formula	system	functional	remark	result
clean Si(001)-(2×1) under +1.5% biaxial strain	reaction Ge2H6(g) → GeH3* + GeH3* (dissociative adsorption; the two halves go to facing atoms of two dimer rows) at whichever two nearby dimer atoms give the lowest path (bare Si and bare Si), in-plane supercell area 2.44 nm²	r2SCAN+rVV10	-	zero-point correction to the activation barrier (from the adsorbed state) 0.00 eV; zero-point correction to the transition-state energy (relative to the separated reactants) -0.01 eV; zero-point correction to the adsorption energy before reaction 0.00 eV
regular Si atom (as a self-trapping site) near the interface of monoclinic HfO2(001) on amorphous SiO2	0.6 Å from interface 1 in a-SiO2, coordinated by 4 O	HSE06	one site in one model; the carrier is trapped on other atoms nearby; this method missed its lab check; includes rebonding	mass-weighted displacement ΔQ between the charge states (+2/0) 8.9 amu^½ Å
HfO2:Sr (Pca2₁, Sr on 6.25% of cation sites, 3.12% of O sites vacant for charge balance), dopants filling adjacent (010) cation planes in turn	zero stress, Hf30Sr2O62 supercell, single domain, axis 1 ∥ long axis, axis 3 ∥ P (fluorite reference)	r2SCAN+rVV10	not checked against measurements	piezoelectric constant e33 -1.19 C/m²; piezoelectric constant e31 -1.66 C/m²; piezoelectric constant e32 -1.38 C/m²; piezoelectric constant e15 -0.44 C/m²; piezoelectric constant e24 0.42 C/m²
hexagonal GaN	B-for-Ga substitution, charge +1, spin 1/2, about C3v symmetry, nucleus: Ga with 4 N at 1.95 Å, 4.35 Å from the atom with the most spin, mean of 6 alike	PBEsol on HSE06 geometries	-	quadrupole coupling eQVzz/h of ⁶⁹Ga 1.58 MHz; net spin on the atom (in its Voronoi cell) 0.001 electrons